First-principles data

| formula | case | method | remark | initial-state Ga 1s core-level binding energy shift relative to the Ga average in the defect-free film [eV] | initial-state gallium 1s core-electron binding energy minus that of the same atom without the defect [eV] |
|---|---|---|---|---|---|
| amorphous-phase InGaZnO4 | Ga atom (bonded to 5 O; 3.99 Å from the defect) at interstitial H (charge -1; as H on metal; nearest metals Zn at 1.7 Å, In at 1.9 Å, Zn at 2.4 Å, In at 3.1 Å and Ga at 3.5 Å) | DFT-r2SCAN | not checked against measurements; a learned potential made the glass; usually not the lowest form at this charge; without the cell's charged background, about 0.2 eV higher per unit of positive charge; with the core hole its sign may differ | 0.06 | -0.05 |
| amorphous In-Ga-O with In:Ga = 1:1 | Ga atom (bonded to 5 O; to 4 O without the defect; 3.49 Å from the defect) at interstitial H (charge -1; as H on metal; nearest metals In at 1.7 Å, In at 2.0 Å, Ga at 3.2 Å, Ga at 3.5 Å and In at 3.5 Å) | DFT-r2SCAN | not checked against measurements; a learned potential made the glass; usually not the lowest form at this charge; includes a lasting rearrangement of the glass; without the cell's charged background, about 0.2 eV higher per unit of positive charge; with the core hole its sign may differ | -0.08 | -0.63 |
| amorphous-phase Ga2O3 | Ga atom (bonded to 6 O; 3.27 Å from the defect) at an O vacancy holding two H (charge +2; as one H on metal and a hydroxyl; the missing O was bonded to 3 Ga; nearest metals Ga at 1.8 Å, Ga at 1.8 Å, Ga at 2.6 Å, Ga at 3.1 Å and Ga at 3.5 Å) | DFT-r2SCAN | not checked against measurements; a learned potential made the glass; without the cell's charged background, about 0.2 eV higher per unit of positive charge; with the core hole its sign may differ | -0.30 | 0.22 |
| amorphous Ga-Zn-O with Ga:Zn = 5:1 | Ga atom (bonded to 5 O; 3.98 Å from the defect) at an O vacancy holding one H (charge -1; as H on metal; the missing O was bonded to 3 Ga; nearest metals Ga at 1.5 Å, Ga at 1.7 Å, Ga at 2.1 Å, Ga at 3.2 Å and Ga at 3.4 Å) | DFT-r2SCAN | not checked against measurements; a learned potential made the glass; metals trap two of the electrons, and in HSE06 such forms are almost never as stable as charge +1; without the cell's charged background, about 0.2 eV higher per unit of positive charge; with the core hole its sign may differ | -0.21 | -0.30 |